Simulation summary

compound & space group & case & functional & remark & result \\
\hline
Na2S & Pnma & (001) surface, 4.2 Å film & PBE+D4 & - & ionisation energy 3.03 eV \\
InGaAlAs3 & Imm2, No. 44 & (0 1 0) face, 10.4 Å film & DFT-PBEsol & - & ionisation energy 4.99 eV \\
FePdPb4 & I422, No. 97 & - & DFT-PBEsol & - & volume 22.3 Å³ per atom \\
InGaAsSb & P3m1 & (11-20) surface, 6.4 Å film & DFT-PBEsol & doubtful: it includes the strain energy of another functional's geometry & surface energy σ 0.38 J/m^2 \\
Ag3AuS2 & R32, No. 155 & - & HSE06@PBE & - & theoretical Eg 1.94 eV \\
Ba5SrPbSnO2 & P4/mmm, No. 123 & - & SevenNet-0+D3(BJ) (machine-learned potential) & - & c44 19.64 GPa; frequency of the highest optical mode at Γ in the computed cell 302.5 cm^-1; E_mix (ref. Sr6PbSnO2 and Ba6PbSnO2, both P4/mmm) -0.058 meV per atom; polycrystalline Poisson's ratio ν (Hill average) 0.318; longitudinal acoustic velocity (polycrystalline average) 3.371 km/s; speed of sound (shear waves, polycrystal) 1.740 km/s \\
PbC2O4 & P-1 & N substituting for C (site 1 of 2), 1 in 8 & HSE06@PBE & - & theoretical highest occupied to lowest unoccupied eigenvalue gap 2.094 eV; total magnetization of the cell 1 Bohr magnetons; highest spin magnetic moment among all atomic sites 0.157 Bohr magnetons \\
Ga2Sc2PN3 & I4/mmm, No. 139 & - & MACE-MPA-0 (machine-learned potential) & doubtful: the cell and its end members may not have kept one structure & E_mix (ref. GaScN2 and GaScP2, both P4/mmm) 115.4 meV per atom \\
SnGe4 & I-4m2 & Sb substituting for Ge (site 2 of 5), 6.25% Sb & vdW-DF2 & - & N(E) within ~0.4 eV of EF 0.177 states/eV per atom \\
MoSi2-type Au2Al & - & (0 0 1) face, 4.4 Å film & EAM (force field) & - & surface energy σ 1.39 J/m^2 \\
TaWSe2Te2 & P3m1 & under +2% of biaxial strain in the (0001) plane & DFT (LDA) & doubtful & N(E) within ~0.4 eV of EF 0.413 states/eV per atom \\
Fe7Co6Ni & P2/m, No. 10 & - & DFT-PBE & - & N(E) within ~0.4 eV of EF 0.810 states/eV per atom; spin polarization near EF -61.63 %; highest spin magnetic moment among all atomic sites 2.818 Bohr magnetons \\